Calculated properties

r2SCAN+rVV10 run on ordered W₀.₅Mo₀.₅Te₀.₅Se₁.₅ [P-6m2] finished: modulus of elasticity in shear = 35.0 GPa, elastic modulus (E) = 84.7 GPa, transverse contraction ratio = 0.21, D_calc = 8.17 g/cc, hydrostatic bulk modulus = 37.6 GPa, universal anisotropy factor AU = 3.7
r2SCAN run on Hf₂AlGe₃ [Amm2] finished: modulus of elasticity in shear = 83.2 GPa, elastic modulus (E) = 203 GPa, transverse contraction ratio = 0.22, D_calc = 9.44 g/cc, hydrostatic bulk modulus = 119 GPa, universal anisotropy factor AU = 0.36
r2SCAN+rVV10 run on Ag₃NbSe₄ [P-43m] finished: modulus of elasticity in shear = 10.2 GPa, elastic modulus (E) = 26.9 GPa, transverse contraction ratio = 0.32, D_calc = 5.29 g/cc, hydrostatic bulk modulus = 24.5 GPa, universal anisotropy factor AU = 1.9
r2SCAN run on YIr₂GeSi [P4/nmm] finished: modulus of elasticity in shear = 67.4 GPa, elastic modulus (E) = 180 GPa, transverse contraction ratio = 0.34, D_calc = 11.2 g/cc, hydrostatic bulk modulus = 186 GPa, universal anisotropy factor AU = 0.03
r2SCAN run on PtB [R-3m] finished: modulus of elasticity in shear = 65.1 GPa, elastic modulus (E) = 177 GPa, transverse contraction ratio = 0.36, D_calc = 14.7 g/cc, hydrostatic bulk modulus = 200 GPa, universal anisotropy factor AU = 1.1; vs measured: PtB (hexagonal, P63/mmc): density = 17.25 g/cm³ (theoretical density)
r2SCAN run on BaPd₂As₂ [I4/mmm] finished: modulus of elasticity in shear = 35.6 GPa, elastic modulus (E) = 93.3 GPa, transverse contraction ratio = 0.31, D_calc = 7.82 g/cc, hydrostatic bulk modulus = 82.3 GPa, universal anisotropy factor AU = 0.14
r2SCAN run on Sc₂WB₆ [P6/mmm] finished: modulus of elasticity in shear = 242 GPa, elastic modulus (E) = 547 GPa, transverse contraction ratio = 0.13, D_calc = 6.73 g/cc, hydrostatic bulk modulus = 244 GPa, universal anisotropy factor AU = 0.20
r2SCAN run on Sr2MgAg4Ge3 [P-4m2] finished: modulus of elasticity in shear = 25.2 GPa, elastic modulus (E) = 66.5 GPa, transverse contraction ratio = 0.32, D_calc = 6.37 g/cc, hydrostatic bulk modulus = 61.7 GPa, universal anisotropy factor AU = 0.30
r2SCAN run on Pd7AuTe2 [I4/mmm] finished: modulus of elasticity in shear = 25.0 GPa, elastic modulus (E) = 70.7 GPa, transverse contraction ratio = 0.41, D_calc = 11 g/cc, hydrostatic bulk modulus = 135 GPa, universal anisotropy factor AU = 3.1
r2SCAN run on TmAuAl [Pnma] finished: modulus of elasticity in shear = 50.7 GPa, elastic modulus (E) = 132 GPa, transverse contraction ratio = 0.30, D_calc = 10.9 g/cc, hydrostatic bulk modulus = 109 GPa, universal anisotropy factor AU = 0.26
r2SCAN run on Ba₂ScRuO₆ [Fm-3m] finished: modulus of elasticity in shear = 99.2 GPa, elastic modulus (E) = 247 GPa, transverse contraction ratio = 0.24, D_calc = 6.37 g/cc, hydrostatic bulk modulus = 161 GPa, universal anisotropy factor AU = 0.01
r2SCAN run on ZrFe4Ge2 [Pnnm] finished: modulus of elasticity in shear = 65.5 GPa, elastic modulus (E) = 171 GPa, transverse contraction ratio = 0.31, D_calc = 7.66 g/cc, hydrostatic bulk modulus = 146 GPa, universal anisotropy factor AU = 0.87